| formula | space group | system | theory | remark | result |
|---|---|---|---|---|---|
| FrLiMgTe₂ | I4̄m2 | v_Li⁰ defect, supercell of 25 atoms | r²SCAN | - | mean outward displacement of first-shell atoms from the defect site 0.055 angstrom; maximum atomic displacement in the host lattice 0.075 angstrom |
| Mg2Ni3In3 | P63/mcm | Ge substituting for In, 1 in 12 | r²SCAN | - | density of states within about 0.4 eV of the Fermi energy 0.362 states/eV per atom |
| fergusonite LuNbO4 | C2/c | (010) surface, 5.4 Å film | PET-OMat-S+D3(BJ) (machine-learned potential) | - | surface energy γ 1.43 J/m^2 |
| Ru₄Ir₅Co₃ | P3m1 | - | SevenNet-l3i5 (machine-learned potential) | - | Voigt–Reuss–Hill shear modulus 99.92 GPa; aggregate Young's modulus Y (VRH) 269.4 GPa; elastic constant C11 444.1 GPa; elastic constant C12 247.7 GPa; elastic constant C13 200.2 GPa; elastic constant C33 474.0 GPa |
| V₃W₆Cr₂ | C2/m | (110) surface plane, film 4.2 angstroms in thickness | HSE06 | - | calculated Eg 0.00 eV |
| Cu₄CrSe₄ | I4̄2m | v_Cr⁰ defect, supercell of 36 atoms | r²SCAN | - | mean outward displacement of first-shell atoms from the defect site 0.014 angstrom; maximum atomic displacement in the host lattice 0.140 angstrom |
| Cs₂RbFeF₆ | Fm3̄m | (110) surface plane, film 9.7 angstroms in thickness | HSE06 | - | largest local spin magnetic moment μ_spin 4.271 μ_B |
| FeSi-type RuSi | - | Se_Ru defect, sublattice concentration 1/16 | PBEsol | doubtful | substitution energy 3.68 eV |